Simulation summary

Q: What does r2SCAN+rVV10 give for the (10-12) surface of Bi3OTe3 [P63/m]?
A: The work function is 4.17 eV.

Q: What does r2SCAN meta-GGA give for a (10-17) slab of trigonal dititanium carbide [R-3m, rhombohedral]?
A: The work function is 3.60 eV.

Q: What does r2SCAN meta-GGA give for the (011) surface of NiPtCuIn [Pmmm] (no spin)?
A: The work function is 4.45 eV.

Task: estimate the r2SCAN meta-GGA result for a (110) slab of Rh2HfIn [I4/mmm, tetragonal].
Answer: work function 3.95 eV

Task: estimate the DFT (PBEsol) result for a (111) slab of orthorhombic tungsten monoboride.
Answer: work function 4.89 eV

Q: What does r2SCAN meta-GGA give for the (10-10) surface of Ca6RuPd2 [P-62m]?
A: The work function is 2.69 eV.

Q: What does r2SCAN meta-GGA give for a (101) slab of Ru3Si [P4/mmm, tetragonal]?
A: The work function is 4.82 eV.

Task: estimate the r2SCAN meta-GGA result for the (11-20) surface of RhTc2O6 [P-31m].
Answer: work function 5.23 eV

Task: estimate the r2SCAN meta-GGA result for a (103) slab of CaPd2Ga2 [P4/nmm, tetragonal].
Answer: work function 3.92 eV

Task: estimate the r2SCAN meta-GGA result for a (211) slab of SrCoGa6 [P4/mmm, tetragonal] (without spin polarization).
Answer: work function 3.60 eV

Task: estimate the r2SCAN meta-GGA result for a (21-30) slab of Mn2Ni3Ga [P63/mmc, hexagonal].
Answer: work function 4.13 eV

Task: estimate the r2SCAN meta-GGA result for a (110) slab of MnOs2 [P2/m, monoclinic].
Answer: work function 4.77 eV

Task: estimate the r2SCAN meta-GGA result for a (210) slab of lanthanum disilicide (LaSi2) [P4332, cubic].
Answer: work function 3.48 eV

Task: estimate the r2SCAN meta-GGA result for a (011) slab of LaIr2B2 [Fddd, orthorhombic].
Answer: work function 2.59 eV

Q: What does r2SCAN meta-GGA give for a (112) slab of HfCoAs [Pnma, orthorhombic] (without spin polarization)?
A: The work function is 4.20 eV.

Task: estimate the r2SCAN meta-GGA result for a (191) slab of Zr2Ru5Ga2 [Cmcm, orthorhombic].
Answer: work function 4.31 eV

Q: What does r2SCAN meta-GGA give for a (001) slab of Ba4Sn2RuO10 [I4/mmm, tetragonal]?
A: The work function is 2.12 eV.

Q: What does DFT (PBEsol) give for a (001) slab of Ta17Zn5 [P2/m, monoclinic]?
A: The work function is 4.47 eV.

Q: What does r2SCAN meta-GGA give for a (001) slab of TaZnGa2 [Cmmm, orthorhombic]?
A: The work function is 3.56 eV.

Task: estimate the r2SCAN meta-GGA result for a (10-1) slab of AgCu2O4 [P21/c, monoclinic].
Answer: work function 6.11 eV

Q: What does r2SCAN+rVV10 give for a (10-14) slab of BaLaTe2 [R-3m, rhombohedral]?
A: The work function is 2.50 eV.

Q: What does r2SCAN+rVV10 give for a (110) slab of VTc2Ga [Fm-3m, cubic]?
A: The work function is 4.81 eV.

Task: estimate the r2SCAN meta-GGA result for a (10-11) slab of Zr2Cu2Zn15 [R-3m, rhombohedral].
Answer: work function 4.40 eV

Task: estimate the r2SCAN meta-GGA result for the (0001) surface of Ta3Ge2C2 [R-3m].
Answer: work function 5.56 eV